cubic TaRuCoAl in F-43m, gallium at the aluminum position (GaAl), site fraction 1/8 by vdW-DF2 (remark: doubtful: it includes the strain energy of another functional's geometry) => ΔE_sub 1.09 eV
monoclinic Ti6In6P2N in C2/m by GGA-PBEsol => mean density of states in a window of roughly ±0.4 eV centred on EF 0.595 states/eV per atom, ΔH_mix relative to Ti2In2N (R-3m) and Ti2In2P (R-3m) 9.444 meV atom⁻¹